Computed values

## GaAs (F-43m), nickel interstitial at the Ga-core 30-degree Shockley partial, Burgers vector 1/6⟨112⟩, line along ⟨110⟩, glide plane (111), core structure: glide set, with its core atoms paired along the line, one defect per 16.0 Å of line
HSE06 on r2SCAN geometries results
remark: the same calculation in r2SCAN missed its lab check in Si
dislocation binding energy of the defect with charge 0, positive if attractive: 0.55 eV
dislocation binding energy of the defect with charge +1, positive if attractive: 0.61 eV

## pristine Mo(110), ordered monolayer of the carboxylic acid C19H38O2 (R-COOH → RCOO* + ½ H2, R = octadecyl)
r2SCAN+rVV10 on rev-vdW-DF2 geometries results
remark: this kind of calculation missed its lab check; at one density or more, a carboxylate has bent over, and binds through its carbon too
optimal packing density among 3.58, 4.09 and 4.77 (lowest energy per molecule): 3.58 molecules/nm²

## the reaction Al(C2H5)I2* → Al(C2H5)I* + I* on Al-terminated Al3Ta(110)
harmonic transition-state theory on RPBE//rev-vdW-DF2 results
log10 of the forward rate constant in s⁻¹ at 200 °C: 10.6
log10 of the forward rate constant in s⁻¹ at 300 °C: 11.0
log10 of the forward rate constant in s⁻¹ at 400 °C: 11.2
log10 of the backward rate constant in site⁻¹ s⁻¹ at 300 °C and unit coverages: 11.2
log10 γ at 300 °C, γ = reaction probability per gas-surface collision: 0.0

## an extra Cu atom in amorphous GeO2, charge +2, Fermi level at mid-gap, mean over cells' lowest sites
PBEsol on r2SCAN geometries results
remark: not checked against measurements; a learned potential made the glass
incorporation energy with respect to bulk Cu: 1.46 eV
solution energy relative to a free Cu atom: -2.61 eV

## TiAl (P4/mmm), V_Al–N complex, N with 1 Al and 4 Ti neighbors, including Al vacancy formation, chemical potentials from gaseous N2 for N and the pure element for Al
r2SCAN+rVV10 on rescaled r2SCAN geometries results
remark: not checked against measurements; run without spin, though r2SCAN would give the crystal moments
E_sol (no ZPE): -0.09 eV
ΔE_sol (with r2SCAN ZPE correction): -0.07 eV

## substitutional germanium (Ge_Ga) with additional hydrogen near the a-Al2O3/a-InGaZnO4 heterointerface, 2.2 Å deep in a-InGaZnO4, measured from interface 1
HISS results
remark: one site in one model; not checked against measurements
E_bind of H (isolated-atom reference, positive = stable against loss of the atom), E_F at the amorphous InGaZnO4 VBM: 6.38 eV
H binding energy with E_F at midgap of a-InGaZnO4 (free-atom reference, positive = bound): 4.60 eV
energy released on binding a free H atom, with the Fermi level at the conduction-band minimum of amorphous InGaZnO4: 2.83 eV

## wurtzite AlN co-doped with In (12.5% of cation sites) and Y (12.5% of cation sites), 0 GPa, Al36In6Y6N48 quasirandom supercell, single configuration
GGA-PBEsol results
remark: the same calculation in r2SCAN+rVV10 missed its lab check
square of the thickness-mode electromechanical coupling factor k_t: 9.5 %

## polar orthorhombic (Pca21) Hf0.5Zr0.5O2 with Y on 3.12% of the cation sites and Ta on 3.12% of the cation sites, stress-free, one quasi-random Hf15Zr15YTaO64 cell, uniform polarization reversal through the tetragonal structure
GGA-PBEsol results
remark: not checked against measurements
activation barrier for ferroelectric switching: 54.7 meV per formula unit
energy difference between the reversed and initial states at fixed dopant positions: -1.0 meV per formula unit
spontaneous polarisation along c, taken as half the switched charge: 54.1 μC cm⁻²

## amorphous In-Ga-Zn oxide (In:Ga:Zn = 1:1:2), Zn atom (bonded to 3 O at 1.85 to 1.93 Å), defect-free, quenched sample 1
r²SCAN results
remark: such values missed their lab check; a learned potential made the glass
⁶⁷Zn quadrupole coupling constant (C_Q): 51.7 MHz
quadrupolar asymmetry: 0.41

## amorphous InGaZnO4 with a low mass density of 4.75 g cm⁻³, O atom (neighbours Ga at 1.84 Å (which has 4 O), In at 2.09 Å (4 O), In at 2.14 Å (5 O); 2.75 Å from the defect) at an O vacancy (charge +2; the missing O was bonded to 2 In and 1 Ga; nearest metals In at 2.1 Å, In at 2.3 Å, Ga at 2.7 Å, Ga at 3.3 Å and Ga at 3.9 Å)
HSE06 on r2SCAN geometries results
remark: such values missed their lab check; a learned potential made the glass
oxygen-17 quadrupolar coupling C_Q: 6.42 MHz
quadrupolar asymmetry: 0.34

## Al (single atom) / free-standing 1L h-BN with tetravacancy (1 B + 3 adjacent atoms missing)
HSE06+rVV10 on r2SCAN+rVV10 geometries results
remark: not checked against measurements
cross-layer diffusion barrier starting at the landing site: 1.78 eV

## surface obtained by adding 10.2 Cl atoms per nm² to pristine Si(100) with tilted dimers in p(2×2) order, one impact of a neutral 25 eV Ar atom, incident along the normal, aimed at a point 0.1 Å from the highest atom, which is Cl, on a line that passes 0.10 Å from Cl 1.0 Å above the top and 1.68 Å from Si at the top, slab at 0 K, depths below the host's highest atom, negative above it
r2SCAN molecular dynamics results
remark: one trajectory, not a mean
nearest-neighbor distance of the projectile at t = 86.1 fs: 3.15 angstrom
nearest-neighbor distance of the projectile at t = 127 fs: 3.50 angstrom
nearest-neighbor distance of the projectile at t = 211 fs: 3.80 angstrom
nearest-neighbor distance of the projectile at t = 295 fs: 3.46 angstrom
nearest-neighbor distance of the projectile at t = 337 fs: 3.29 angstrom
nearest-neighbor distance of the projectile at t = 421 fs: 3.93 angstrom

## pristine Cu(111), surface Cu atom (bonded to 9 Cu, and to Si of the adsorbate; 0.1 Å above the adsorbate-free surface's top heavy atom) beside reacted Si2Cl6 (split into Cl5Si2 (on Cu) and Cl (on Cu)), coverage 1.14 × 10¹⁴ cm⁻²
RPBE ΔSCF on r2SCAN+rVV10 geometries results
remark: its lab check passed, but had no case like this; other products may be lower
copper 2p3/2 electron binding energy below the Fermi level after calibration against a single experimental peak: 932.64 eV
Cu 2p3/2 binding energy shift relative to the substrate peak: -0.17 eV

## bare W(110) surface, reaction Mo(NtBu)2(NMe2)2 → Mo(NtBu)2(NMe2)* + NMe2* (Mo(NtBu)2(NMe2)2 = bis(tert-butylimido)bis(dimethylamido)molybdenum) at a full inhibitor layer of 3-hexyne (bound by hexyne → C6H9* + ½ H2; 3.4 per nm²), less one molecule per cell,, 1.48 nm² supercell
rev-vdW-DF2//r2SCAN+rVV10 results
remark: not checked against measurements; a higher saddle may lie on the way; the inhibitors move aside, over an unknown barrier
apparent activation energy relative to the separated reactants: 3.21 eV
E_a from the adsorbed state: 3.99 eV
transition-state destabilization by the inhibitor (positive if raised), inhibited minus uninhibited surface at their respective best sites: 7.96 eV

## delta-Ga (R-3m), relaxed using the r2SCAN functional
r²SCAN results
v_F (Fermi-surface average): 10.2 ×10⁵ m/s

## the gas-phase dissociative ionization e⁻ + YH → Y⁺ + H + 2 e⁻
B2GP-PLYP-D3(BJ)//ωB97X-D3(BJ) results
remark: not checked against measurements; a ground state's spin is unsure
thermochemical threshold E_th(0 K): 8.86 eV

## gaseous C2HF3, name: trifluoroethylene
ωB97X-D3(BJ) results
least positive Hirshfeld partial charge among the fluorine atoms: -0.07 e
maximum Hirshfeld atomic charge q_max(F): -0.05 e
Hirshfeld charge summed over the atoms of the CH moiety: 0.06 e
partial charge (Hirshfeld) of the C not bound to any H: 0.12 e

## dissociation of GaF2(NH2) into GaF(NH2) and F in the gas phase
B2GP-PLYP-D3(BJ)//ωB97X-D3(BJ) results
remark: not checked against measurements
bond dissociation energy at 0 K: 5.42 eV

## amorphous SiO2 between Mo(110) electrodes with 1.8 more O per nm², model's 38 Si atoms bonded to four O in the amorphous SiO2 in a stack
PBEsol on r2SCAN geometries results
remark: atoms' shifts narrowly missed their lab check; one small model of the interface; the stack has a lower, rebuilt form; the shift's zero is unsure by a few tenths of an eV; the frozen core made Si's shifts 12% too large in test molecules
average Si 2p binding energy shift without final-state screening, with zero at the mean line in amorphous SiO2 at a distance of 3 to 5.5 Å from the metal: 0.03 eV
minimum initial-state ΔE_B(Si 2p) relative to the mean E_B at 3–5.5 Å from the metal in amorphous SiO2: -0.33 eV
maximum initial-state contribution to the Si 2p binding-energy shift, measured from the mean line 3 to 5.5 Å into the amorphous SiO2 from the metal: 0.52 eV

## SiO2(101) (α-cristobalite, single SiOH: 4.9 nm⁻²), C atom (in C16H41N4Nb; bonded to 2 H, N and C; C-N 1.46 Å, C-C 1.53 Å; one of 5 alike) of reacted Nb(NtBu)(NEt2)3 (turned into C16H41N4Nb (with H2 from the slab, on O)), coverage 0.61 × 10¹⁴ cm⁻²
r2SCAN+rVV10 results
remark: other products may be lower
length of the shortest carbon–hydrogen bond: 1.09 angstrom
maximum C–H bond length: 1.10 angstrom
vertical distance above the highest heavy atom of the adsorbate-free surface: 5.0 angstrom

## amorphous oxide with a metal composition of In:Ga:Zn = 2:3:1, In atom (bonded to 5 O; 2.94 Å from the defect) at interstitial H (charge +1; as a hydroxyl; nearest metals Ga at 2.4 Å, In at 2.6 Å, In at 2.9 Å, Zn at 3.0 Å and Ga at 3.1 Å)
r²SCAN results
remark: not checked against measurements; a learned potential made the glass; includes a lasting rearrangement of the glass; without the cell's charged background, about 0.2 eV higher per unit of positive charge; with the core hole its sign may differ
initial-state In 1s core-level shift (CLS) from the mean In binding energy in the defect-free film: -0.01 eV
initial-state indium 1s core-electron binding energy minus that of the same atom without the defect: -0.26 eV

## reaction 49/6 NiAl(s) + Ni(CO)4(g) → 11/6 Ni5Al3(s) + 4/3 Al2O3(s) + 4 C(s)
r2SCAN+rVV10//rev-vdW-DF2 results
remark: this method missed its lab check, putting depositions too far uphill
reaction energy (electronic): -14.37 eV
Δ_rG at 200 °C, p_i = 1 bar for every gas: -12.34 eV
Δ_rG at 300 °C, p_i = 1 bar for every gas: -11.94 eV
Δ_rG at 400 °C, p_i = 1 bar for every gas: -11.54 eV

## Nb3B4 (Immm), relaxed using the r2SCAN functional, a the shortest axis and c the longest
r2SCAN with spin–orbit coupling + Boltzmann transport with a constant mean free path results
remark: the same calculation in r2SCAN missed its lab check
apparent carrier concentration from the magnitude of the mean Hall coefficient at 295 K: 4.81 ×10²² cm⁻³
Hall mobility per nanometre of carrier mean free path (T = 295 K): 1.22 cm²/(V s)

## Ti(NH)I4* fragmentation step giving TiI4* + NH* on a TiN(100) slab with an N/Ti mixed termination
rev-vdW-DF2 results
remark: the saddle has no imaginary mode on a rigid slab
stretched Ti-N bond length in the TS geometry (bond breaking): 3.28 angstrom
net Bader charge on the adsorbate in the activated complex: -1.36 e
zero-point vibrational energy correction to the forward reaction barrier: -0.01 eV